Calculated properties

pristine rhodium (111) substrate, surface Rh atom (bonded to 9 Rh, and to N of the adsorbate; 0.2 Å above the adsorbate-free surface's top heavy atom) beside intact adsorbed SiMe3(NMe2), 1.01 nm⁻² coverage
functional: r²SCAN+rVV10
shortest bond length Rh-Rh: 2.70 Å
longest bond length Rh-Rh: 2.80 Å
bond length Rh-N (to the adsorbate): 2.25 Å